a single Hf adatom on monolayer WS2 was studied in HSE06+D3(BJ)//r2SCAN+rVV10 (remark: the same calculation in r2SCAN+rVV10 missed its lab check on metal adatoms; the adatom is metastable, as it's lower once it enters or rearranges the surface; functionals disagree on its spin), where its energy change on adsorbing an isolated atom on the surface (negative if bound) equals -2.080 eV. An O atom (bonded to 3 In and 1 Zn; 2.76 Å from the defect) at an O vacancy holding two H (charge +2; as one H on metal and a hydroxyl; the missing O was bonded to 3 In; nearest metals In at 2.1 Å, In at 2.1 Å, In at 2.2 Å, In at 3.0 Å and In at 3.5 Å) in a-InGaZnO (In:Ga:Zn = 4:1:1) was studied in HSE06 on r2SCAN geometries (remark: such values missed their lab check; a learned potential made the glass; the structure isn't a minimum in HSE06), where its ¹⁷O C_Q equals -1.05 MHz. A W_Ni center in Ni2Si (dinickel silicide) (space group Pnma) (energetically preferred site among the inequivalent ones) was studied in PBEsol on r2SCAN geometries (remark: not checked against measurements), where its solution energy of W relative to bulk W and bulk Ni equals 1.61 eV. An O atom (bonded to 4 In and 1 Zn; to 3 In and 1 Zn without the defect; 3.55 Å from the defect) at an O vacancy (charge +2; the missing O was bonded to 2 In and 2 Zn; nearest metals In at 2.3 Å, In at 2.6 Å, Zn at 2.7 Å, Zn at 3.0 Å and Zn at 3.1 Å) in a-InGaZnO (In:Ga:Zn = 2:1:3) was studied in HSE06 on r2SCAN geometries (remark: such values missed their lab check; a learned potential made the glass), where its ¹⁷O C_Q equals 1.87 MHz. Within HSE06, the Y_Hf–Y_Hf center in m-hafnium oxide (charge -1, spin 1/2, about C1 symmetry, nucleus: O with 3 Hf at 2.05 to 2.16 Å, 2.63 Å from the atom with the most spin) (remark: a lower, rearranged state exists) is found to have a PAW-sphere p spin population of the atom of 0.081 electrons. Within r²SCAN, an H interstitial defect near the Al2SiO5–GaN(0001) interface (N-face (000-1) GaN/amorphous Al2SiO5 interface 2, 2.8 Å on the a-Al2SiO5 side, bonded to 1 O in charge state +1, to 1 Al in charge state -1) (remark: one site in one model; one charge is only metastable; its depth differs with its charge; the same calculation in HSE06 missed its lab check) is found to have a (+1/0) charge transition level above the VBM of GaN of 4.03 eV. Within r²SCAN, a B_i center in C (carbon) (space group Fd-3m) (total spin moment of 0 μB in the +1 charge state and 1 μB in the 0 charge state, with a metastable structure in the +1 charge state) (remark: such values missed their lab check) is found to have a structural relaxation energy of the q = +1 state from the atomic positions of the q = 0 state of 0.12 eV, an electron–phonon coupling strength (Huang–Rhys factor) in charge state +1, from the geometry of charge state 0 of 1.4, an effective phonon frequency ħΩ for charge state +1 in the +1/0 configuration coordinate diagram of 87 meV, a structural relaxation energy of the q = 0 state from the atomic positions of the q = +1 state of 0.12 eV, an electron–phonon coupling strength (Huang–Rhys factor) in charge state 0, from the geometry of charge state +1 of 1.4 and an effective phonon frequency ħΩ for charge state 0 in the +1/0 configuration coordinate diagram of 87 meV. Within RPBE, PtAl2 (platinum dialuminide) (space group Fm-3m) (fluorite, sheared on the (111) plane in the [-1-12] direction, all other stresses relaxed to zero) (remark: past the first instability in r2SCAN) is found to have a true shear stress τ at γ = 10.5% of 2.26 GPa, a true shear stress τ at γ = 12.1% of 2.33 GPa, a true shear stress τ at γ = 13% of 2.31 GPa, a true shear stress τ at γ = 14% of 2.23 GPa and a true shear stress τ at γ = 17.5% of 1.33 GPa. Within PBEsol on HSE06 geometries, Tc incorporated on the Ga sublattice in monoclinic IGZO (space group No. 10) (Ga and Zn ordered in rows, charge 0, spin 2, about Cs symmetry, nucleus: In with 6 O at 2.14 to 2.22 Å, 3.64 Å from the atom with the most spin, mean of 2 alike) (remark: the isotropic part lacks core polarization) is found to have a ¹¹⁵In isotropic hyperfine constant of 35.0 MHz and a ¹¹⁵In dipolar hyperfine coupling T (A∥ = A_iso + 2T) of 1.23 MHz. an added Ir atom in a-Al2SiO5 (charge state +1, EF at midgap, averaged over the lowest-energy site of each cell) was studied in DD-PBE0 on r2SCAN geometries (remark: not checked against measurements; a learned potential made the glass), where its solution energy (atomic Ir reference) equals -2.72 eV. A Se atom (in C3H9ClSbSeSi; bonded to Si and Sb; accepting an H bond from O) of the adsorbed product of the step O-SbCl2* + Se(SiMe3)2 → O-SbCl(Se(SiMe3))* + SiMe3Cl (earlier: SbCl3 binds at O-H and loses Cl as HCl) on hydroxylated α-cristobalite SiO2(101) (single silanols, 4.9 OH/nm²) (coverage 0.61 × 10¹⁴ cm⁻²) was studied in r2SCAN ΔSCF on r2SCAN+rVV10 geometries (remark: its lab check passed, but had no case like this; its calibration, in a metal, may not carry over; the product may have lower forms; less sure, as electrons probably drifted into a level that the hole pulls down), where its Se 3d5/2 core-level binding energy (CLBE, from the surface's pre-adsorption vacuum level, aligned to one measured peak) equals 59.90 eV. A Zn atom (bonded to 4 O; to 5 O without the defect; 2.27 Å from the defect) at an O vacancy holding one H (charge -1; as H on metal; the missing O was bonded to 2 Ga and 2 Zn; nearest metals Zn at 1.3 Å, Ga at 1.9 Å, Ga at 2.4 Å, Zn at 2.5 Å and Zn at 2.9 Å) in a-InGaZnO (In:Ga:Zn = 1:1:4) was studied in r²SCAN (remark: not checked against measurements; a learned potential made the glass; metals trap two of the electrons, and in HSE06 such forms are almost never as stable as charge +1; without the cell's charged background, about 0.2 eV higher per unit of positive charge; with the core hole its sign may differ), where its initial-state ΔBE(Zn 1s) vs. the Zn mean in the defect-free film equals 0.31 eV and its change in the atom's initial-state Zn 1s binding energy on introducing the defect equals 0.40 eV.